{"compound": "amorphous SiO2 surface bearing 4.1 OH groups per nm²", "system": "reaction O-H* + Mo(C6H6)2 → O-Mo(C6H6)(C6H6·H)* at a full inhibitor layer of acetic acid (bound by AcOH + OH* → C2H3O2* + H2O; 3.4 per nm²), surface cell area 1.45 nm², p = 10 Pa", "method": "transition-state theory on HSE06-D3(BJ)//r2SCAN+rVV10", "remark": "not checked against measurements; one patch of a glass that a learned potential made; the slab has a lower form; with estimated vibrations", "log10 of the rate constant from the adsorbed state in s⁻¹ at 250 °C": -15.4}